Simulation summary

In the lab, Cu2CdGeTe4 (I-42m) shows a density of 6.05 g/cm³ (tetragonal). Calculations on Cu2CdGeTe4 [I-42m] with r2SCAN+rVV10 yield a ρ of 6.06 g/cm^3, an energy relative to the most stable decomposition products of 13 meV atom⁻¹ and a cohesive energy of the solid of 3.16 eV atom⁻¹.
Calculations on Ca4FeO5 [C2/m] with r2SCAN+U+rVV10 yield a ρ of 3.81 g/cm^3 and an energy relative to the most stable decomposition products of 32 meV atom⁻¹.
Calculations on KMg(CO3)(HCO3)·H2O [P21/c] with PBE0 yield a volume of 12 Å³/atom.
With r2SCAN+D3, we obtain for Br [Pm-3n] a magnetization M of 0.3 μB/atom.